When a neutral vacancy on the O sublattice (V_O) in tetragonal FrInO₂ in #122 (32-atom cell, from the pure elements) is calculated with DFT-r2SCAN, the E_form is 3.19 eV. When the neutral N self-interstitial (Nᵢ) in rhombohedral Sc₈CN₃S₃ in #166 (30-atom cell, from the pure elements) is calculated with DFT-HSE06 (remark: doubtful: it includes the strain energy of another functional's geometry), the E_form is -2.88 eV. When a neutral vacancy on the Ca sublattice (V_Ca) in tetragonal BaCaCuBiO₅ in #99 (36-atom cell, from the pure elements) is calculated with r2SCAN+rVV10, the E_form is 7.42 eV. When a neutral vacancy on the La sublattice (V_La) in tetragonal La₂Ir₄ZnGe₃ in #115 (30-atom cell, from the pure elements) is calculated with mBEEF (remark: doubtful: it includes the strain energy of another functional's geometry), the E_form is 4.80 eV.